## a C dangling bond (backed by three Si) with added OH near the interface of SiO2 on the polar faces of 4H-SiC, 0.9 Å into the 4H-SiC from interface 2, the C face, (000-1), of 4H-SiC against SiO2
HISS results
remark: one site in one model; shallow levels aren't counted; a lower structure may be missing; its depth differs with its charge
stable charge across the gap of 4H-SiC: 0.00 e